DFT results

With r2SCAN meta-GGA, we obtain for Na2LiAlF6 in P21/c an average QTAIM atomic volume of Na of 7.9 Å^3, an average QTAIM atomic volume of Li of 2.9 Å^3, an average QTAIM atomic volume of Al of 3.0 Å^3 and an average QTAIM atomic volume of F of 13.6 Å^3.